First-principles data

Compound, Space group, Case, Functional, Remark, Result
monoclinic HfO2, -, "Zr–Zr complex (Zr_Hf–Zr_Hf), charge -1, spin 1/2, about C1 symmetry, nucleus: Hf with 7 O at 2.04 to 2.26 Å, 3.56 Å from the atom with the most spin", PBEsol on HSE06 geometries, -, Voronoi atomic spin population ρ 0.015 electrons
alpha-Al2O3, "R-3c, rhombohedral", "La–La complex (La_Al–La_Al), charge +1, spin 1/2, about C1 symmetry, nucleus: Al with 6 O at 1.81 to 1.97 Å, 1.97 Å from the atom with the most spin", DD-PBE0 on HSE06 geometries, -, Voronoi atomic spin population ρ 0.004 electrons
β-Ga2O3, -, "Li–Ca complex (Li_Ga–Ca_Ga), charge -2, spin 1/2, on the Ga site with 4 O at a mean 1.84 Å and the Ga site with 6 O at a mean 2.00 Å, about C1 symmetry, nucleus: Ga with 4 O at 1.78 to 1.89 Å, 3.01 Å from the atom with the most spin", HSE06, -, Voronoi atomic spin population ρ -0.001 electrons; p-projected spin magnetization within the atom's PAW sphere -0.001 electrons
4H-SiC, P63mc, "P on Si's site next to interstitial F, 4H polytype, charge +1, spin 1/2, on the quasi-cubic site of Si, about C1 symmetry, nucleus: F with 1 Si at 1.64 Å, part of the defect, 2.02 Å from the atom with the most spin", PBEsol on HSE06 geometries, this charge is never the stable one, Voronoi atomic spin population ρ 0.091 electrons
HfZrO4, "Pc, monoclinic", "N–Al complex (N_O–Al_Zr), polar orthorhombic phase, Hf and Zr in alternate (001) planes, charge +1, spin 1/2, on the O site with 1 Hf and 2 Zr at a mean 2.11 Å, about C1 symmetry, nucleus: Hf with 6 O at 2.03 to 2.20 Å and 1 N at 2.34 Å, 2.34 Å from the atom with the most spin", DD-PBE0 on HSE06 geometries, -, Voronoi atomic spin population ρ -0.008 electrons
monoclinic ZrO2, "P2_1/c, monoclinic", "C–C complex (C_O–C_O), charge -1, spin 1/2, on the O site with 4 Zr at a mean 2.21 Å and the O site with 3 Zr at a mean 2.09 Å, about C1 symmetry, nucleus: C with 1 C at 1.44 Å and 3 Zr at 2.17 to 2.26 Å, part of the defect and with the most spin", r2SCAN on HSE06 geometries, this charge is never the stable one, Voronoi atomic spin population ρ 0.358 electrons
cubic Y2O3, Ia-3, "Zr on Y's site next to Zr on Y's site, charge -1, spin 1/2, on the Y site with 6 O at a mean 2.28 Å and the Y site with 6 O at a mean 2.28 Å, about C1 symmetry, nucleus: Zr with 6 O at 2.16 to 2.26 Å, part of the defect and with the most spin", HSE06, -, Voronoi atomic spin population ρ 0.455 electrons; site-projected net spin of s character (PAW sphere) 0.046 electrons; p-projected spin magnetization within the atom's PAW sphere 0.001 electrons; atomic d spin population ρd (PAW sphere) 0.265 electrons; f-projected spin magnetization within the atom's PAW sphere 0.001 electrons
hexagonal La2O3, -, "O–Ge complex (O_i–Ge_La), charge 0, spin 1/2, about C1 symmetry, nucleus: La with 7 O at 2.36 to 2.72 Å, 2.63 Å from the atom with the most spin", HSE06, this charge is never the stable one, Voronoi atomic spin population ρ -0.003 electrons; atomic d spin population ρd (PAW sphere) -0.002 electrons
cubic GaP, -, "H–N complex (H_i–N_P), charge 0, spin 1/2, about C3v symmetry, nucleus: P with 4 Ga at 2.36 Å, 4.32 Å from the atom with the most spin, mean of 3 alike", r2SCAN on HSE06 geometries, -, Voronoi atomic spin population ρ -0.001 electrons
diamond cubic Si, Fd-3m, "Bi on Si's site next to C on Si's site, charge 0, spin 1/2, about C3v symmetry, nucleus: Si with 4 Si at 2.35 to 2.36 Å, 3.45 Å from the atom with the most spin, mean of 3 alike", r2SCAN on HSE06 geometries, -, Voronoi atomic spin population ρ 0.013 electrons
HfSiO4, I41/amd, "Mn on Hf's site, charge -1, spin 2, about C2v symmetry, nucleus: Si with 4 O at 1.61 to 1.63 Å, 2.85 Å from the atom with the most spin", DD-PBE0 on HSE06 geometries, -, Voronoi atomic spin population ρ 0.000 electrons
alpha-quartz SiO2, P3221, "Zr on Si's site next to interstitial O, charge +1, spin 1/2, about C1 symmetry, nucleus: Si with 4 O at 1.60 to 1.62 Å, 3.61 Å from the atom with the most spin", HSE06, -, Voronoi atomic spin population ρ 0.000 electrons
tetragonal SrTiO3, "I4/mcm, tetragonal", "Os on the Ti site (Os_Ti), charge -1, spin 1/2, about C4h symmetry, nucleus: Ti with 6 O at 1.85 to 2.02 Å, 3.87 Å from the atom with the most spin, mean of 2 alike", PBEsol on HSE06 geometries, some of the distortion may be the host's own, Voronoi atomic spin population ρ -0.015 electrons
wurtzite GaN, "P6_3mc, hexagonal", "interstitial W (W_i), charge +2, spin 1, about Cs symmetry, nucleus: Ga with 4 N at 1.92 to 1.97 Å, 3.29 Å from the atom with the most spin, mean of 2 alike", HSE06, -, Voronoi atomic spin population ρ 0.011 electrons; site-projected net spin of s character (PAW sphere) 0.002 electrons; p-projected spin magnetization within the atom's PAW sphere 0.002 electrons; atomic d spin population ρd (PAW sphere) 0.001 electrons
β-Si3N4, "P6_3/m, hexagonal", "P–Ge complex (P_Si–Ge_Si), charge 0, spin 1/2, about C1 symmetry, nucleus: Si with 4 N at 1.74 Å, 4.52 Å from the atom with the most spin", r2SCAN on HSE06 geometries, this charge is never the stable one, Voronoi atomic spin population ρ 0.005 electrons
rutile SnO2, -, "N–N complex (N_O–N_O), charge +2, spin 1, about C1 symmetry, nucleus: Sn with 5 O at 2.00 to 2.06 Å and 1 N at 2.26 Å, 3.17 Å from the atom with the most spin", HSE06, -, Voronoi atomic spin population ρ 0.028 electrons; site-projected net spin of s character (PAW sphere) 0.013 electrons; p-projected spin magnetization within the atom's PAW sphere 0.014 electrons; atomic d spin population ρd (PAW sphere) 0.012 electrons; f-projected spin magnetization within the atom's PAW sphere 0.003 electrons
zinc-blende SiGe, F-43m, "Co on Si's site, an ordered alloy, charge -1, spin 1, about Cs symmetry, nucleus: Co with 4 Ge at 2.36 to 2.41 Å, part of the defect and with the most spin", DD-PBE0 on HSE06 geometries, -, Voronoi atomic spin population ρ 1.766 electrons